r²SCAN+rVV10 run on orthorhombic SrSbF5 (Pbcm, orthorhombic), (100) surface plane finished: surface energy σ = 0.45 J/m²
G0W0 with spin-orbit coupling run on orthorhombic Mg2ZnSe2S (Cmc2_1, orthorhombic) finished: theoretical energy gap = 4.24 eV
PBEsol, harmonic run on cubic Ra2LaAsO6 (Fm-3m, cubic) finished: lowest non-acoustic phonon frequency at Γ using the PBEsol functional (negative values denote imaginary modes) = 87 cm⁻¹, highest Γ-point phonon frequency without LO-TO splitting (PBEsol) = 691 cm⁻¹, PBEsol frequency of the softest cell-doubling mode (negative values denote imaginary modes) = 66 cm⁻¹, most negative phonon frequency (PBEsol, 0 if no imaginary modes) = 0 cm⁻¹, maximum lattice vibrational frequency at the PBEsol level = 691 cm⁻¹, average phonon frequency (PBEsol) = 285 cm⁻¹
DFT-HSE06 run on triclinic ordered LaGa0.875Al0.125O3 (P-1, triclinic) finished: net spin moment = 0.00 μB/atom